Simulation summary

triclinic In₄AlGaP₂As₄ in P1, #1 was studied in GGA-PBE (remark: doubtful: it includes the strain energy of another functional's geometry), where its In₂GaPAs₂–In₂AlPAs₂ mixing energy (Cm endmembers as reference) equals 0.336 meV atom⁻¹.